Computed values

PBEsol gives Ti grain-boundary diffusion in the (11-21)[1-100] symmetric tilt GB of HCP Ru (remark: the same calculation in r2SCAN missed its lab check) an E_seg relative to the most stable bulk Ru site (negative = bound) of -0.44 eV.
r2SCAN gives P diffusion along the coincidence interface of Ru(0001) with O-terminated α-quartz SiO2(0001) (13:4 supercell match, relative rotation 13.9°, with the strain (-0.9% and -0.9%) applied to SiO2) (remark: this method missed its lab check; an idealized interface) an E_seg relative to the most stable bulk Ru site (negative = bound) of -2.22 eV.